Formula & Symmetry & Method & Result \\
\hline
CdGaAsS & R3m, rhombohedral & DFT-r2SCAN & mean on-site interatomic force constant (IFC) for Cd 95 N/m; mean on-site interatomic force constant (IFC) for Ga 148 N/m; mean on-site interatomic force constant (IFC) for As 168 N/m; mean on-site interatomic force constant (IFC) for S 135 N/m \\
C3H9AlO9 & R-3 & r²SCAN+rVV10 & mean on-site interatomic force constant (IFC) for Al 359 N/m; mean on-site interatomic force constant (IFC) for H 225 N/m; mean on-site interatomic force constant (IFC) for C 942 N/m; mean on-site interatomic force constant (IFC) for O 490 N/m \\
silver lead oxide (Ag₂PbO₂) & C2/c, monoclinic & DFT-r2SCAN & mean on-site interatomic force constant (IFC) for Ag 123 N/m; mean on-site interatomic force constant (IFC) for Pb 138 N/m; mean on-site interatomic force constant (IFC) for O 151 N/m \\
Cu₂CdSnTe₃S & Cm, monoclinic & r²SCAN+rVV10 & mean on-site interatomic force constant (IFC) for Cu 63 N/m; mean on-site interatomic force constant (IFC) for Cd 79 N/m; mean on-site interatomic force constant (IFC) for Sn 154 N/m; mean on-site interatomic force constant (IFC) for Te 118 N/m; mean on-site interatomic force constant (IFC) for S 129 N/m \\
strontium calcium oxide (Sr₅CaO₆) & C2/m, monoclinic & DFT-r2SCAN & mean on-site interatomic force constant (IFC) for Sr 129 N/m; mean on-site interatomic force constant (IFC) for Ca 111 N/m; mean on-site interatomic force constant (IFC) for O 94 N/m \\
La₂AgCuO₂Te₂ & P4̄m2, tetragonal & DFT-r2SCAN & mean on-site interatomic force constant (IFC) for Ag 53 N/m; mean on-site interatomic force constant (IFC) for La 158 N/m; mean on-site interatomic force constant (IFC) for Cu 17 N/m; mean on-site interatomic force constant (IFC) for O 118 N/m; mean on-site interatomic force constant (IFC) for Te 92 N/m \\
Ca₁₀(PO₄)₆Te & P3̄, trigonal & DFT-r2SCAN & mean on-site interatomic force constant (IFC) for Ca 118 N/m; mean on-site interatomic force constant (IFC) for P 1010 N/m; mean on-site interatomic force constant (IFC) for O 323 N/m; mean on-site interatomic force constant (IFC) for Te 109 N/m \\
BaAsF & Cmcm, orthorhombic & r²SCAN+rVV10 & mean on-site interatomic force constant (IFC) for Ba 90 N/m; mean on-site interatomic force constant (IFC) for As 81 N/m; mean on-site interatomic force constant (IFC) for F 58 N/m \\